DFT-r2SCAN predicts that BaZn2As2 (P-3m1) has a Zn–As nearest-neighbor distance of 2.57 Å and a Ba–As nearest-neighbor distance of 3.28 Å.
DFT-r2SCAN gives cubic Ni2 Sn1 Zn1 (Fm-3m) a Ni–Sn nearest-neighbor distance of 2.59 Å and a Ni–Zn nearest-neighbor distance of 2.59 Å.